## wurtzite ZnO, (V_Zn–Cu_Zn) defect complex, charge -2, spin 1/2, about Cs symmetry, nucleus: Zn with 4 O at 1.88 to 2.01 Å, 3.16 Å from the atom with the most spin, mean of 2 alike
r2SCAN on HSE06 geometries results
remark: the isotropic part lacks core polarization
a_iso(⁶⁷Zn): -5.32 MHz
⁶⁷Zn anisotropic hyperfine constant b (A∥ = a + 2b): -0.67 MHz

## monoclinic Ga1 In1 O4 Zn1 (space group No. 10), S_O center, Ga and Zn ordered in rows, charge +3, spin 1/2, on the O site with 3 In and 1 Zn at a mean 2.12 Å, about C1 symmetry, nucleus: Zn with 3 O at 1.85 to 1.99 Å and 1 S at 2.37 Å, 2.37 Å from the atom with the most spin
DD-PBE0 on HSE06 geometries results
remark: this charge is never the stable one; the isotropic part lacks core polarization
a_iso(⁶⁷Zn): -3.10 MHz
⁶⁷Zn anisotropic hyperfine constant b (A∥ = a + 2b): 3.11 MHz